intermetallic BaAg₂ (Cmmm, no. 65)
functional: MS-PBEl
remark: doubtful
DOS within ~0.4 eV of EF: 0.395 states/eV per atom

Mn4ZnGaC2 (P-6m2), neutral Mn-on-Ga antisite, 32-atom cell
functional: GGA-PBEsol
DOS within ~0.4 eV of EF: 0.769 states/eV per atom
spin polarization P close to the Fermi level: 8.03 %
net μ_spin per cell: 31.15 Bohr magnetons
largest local magnetic moment (spin contribution): 3.005 Bohr magnetons

intermetallic Ta₃Mo (Immm, no. 71), neutral Ta vacancy (site 1 of 2), 36-atom supercell
functional: r2SCAN meta-GGA
DOS within ~0.4 eV of EF: 0.981 states/eV per atom

zirconium aluminum sulfide (Zr₃AlS) (Cmcm, no. 63), substitutional Pb impurity at the Zr site (15-fold site), on 1 of 18 sublattice sites
functional: r2SCAN meta-GGA
DOS within ~0.4 eV of EF: 0.559 states/eV per atom